Computed values

When neutral O_i in orthorhombic Co1 Mo2 Rh5 [Amm2, no. 38] (periodic cell with 32 atoms) is calculated with r2SCAN meta-GGA, the maximum host-atom displacement Δr_max is 0.316 Å.

We ran r²SCAN+rVV10 on monoclinic Cd3 Pb3 S4 Se2 [Cm, no. 8] and found that its calculated largest eigenvalue gap in the neighborhood of the Fermi level is 1.329 eV and its calculated ε(lowest unoccupied) − ε(highest occupied) is 1.329 eV.

When La_Ti in cubic Cr2 Ti1 [Fd-3m, no. 227] (1 of 8 replaced) is calculated with r2SCAN meta-GGA, the electronic density of states near the Fermi level (within about 0.4 eV) is 0.749 states/eV per atom.

When a (001)-oriented monoclinic Al1 La1 Zn1 surface [C2/m, no. 12] (10.9 Å thick film) is calculated with DFT-LDA, the electronic density of states near the Fermi level (within about 0.2 eV) is 0.661 states/eV per atom.

When the (11-20) surface of Ti4AuInC2 [P-6m2] (7.7 Å film) is calculated with r²SCAN+SOC, the electronic density of states near the Fermi level (within about 0.2 eV) is 0.673 states/eV per atom.

We ran DFT (PBEsol) on rhombohedral Cd4 Mg2 P1 Te7 Zn2 [R3m, no. 160] (intermediate defect pair) and found that its calculated largest eigenvalue gap in the neighborhood of the Fermi level is 1.009 eV and its calculated ε(lowest unoccupied) − ε(highest occupied) is 0.000 eV.

We ran SevenNet-0 (machine-learned potential) on S substituting for P in YCo2SiP [I4mm] (1 in 5) and found that its ΔE_sub is 0.54 eV.

We ran r2SCAN meta-GGA on trigonal Cu3 Ga2 Pd4 [P-3m1, no. 164] and found that its electronic density of states near the Fermi level (within about 0.2 eV) is 0.222 states/eV per atom.

We ran r2SCAN meta-GGA on Hg_Zn in orthorhombic Fr2 Se2 Zn1 [Ibam, no. 72] (1 of 6 replaced) and found that its lattice parameter a is 7.614 Å, its lattice parameter b is 14.76 Å, its c is 6.826 Å, its ⟨dNN⟩ (dopant site, 4-fold coordination) is 2.711 Å and its change in average atomic volume is 1.607 %.

We ran DFT (PBEsol) on a (10-10)-oriented rhombohedral Co1 Ni2 Ru1 surface [R-3m, no. 166] (4.4 Å thick film) and found that its calculated energy gap is 0.00 eV.

We ran DFT (PBEsol) on a (001)-oriented orthorhombic Ba1 Cd1 S2 surface [Pnma, no. 62] (13.8 Å thick film) and found that its ionisation energy is 5.82 eV.

We ran DFT (PBEsol) on a (100)-oriented orthorhombic Cs2 Ni1 Po2 surface [Immm, no. 71] (7.9 Å thick film) (remark: doubtful) and found that its workfunction is 2.10 eV.